r2SCAN run on cubic BN, Feᵢ center, charge -1, 1 unpaired electron finished: on-site force constant of Fe (softest direction) = 30.6 eV/Å², on-site force constant of Fe (intermediate direction) = 36.3 eV/Å², on-site force constant of Fe (stiffest direction) = 74.5 eV/Å²